{"formula": "KMgIr4ZnAs2", "sg": "P4/mmm", "case": "no spin", "xc": "r2SCAN", "formation enthalpy [eV atom⁻¹]": -0.34}
{"formula": "Mg3AlN3", "sg": "P2/m", "xc": "r2SCAN", "formation enthalpy [eV atom⁻¹]": -1.11}
{"formula": "Y3CdN", "sg": "Pm-3m", "xc": "r2SCAN", "formation enthalpy [eV atom⁻¹]": -1.00}
{"formula": "Na4WO5", "sg": "I4", "xc": "PBE", "formation enthalpy [eV atom⁻¹]": -1.96}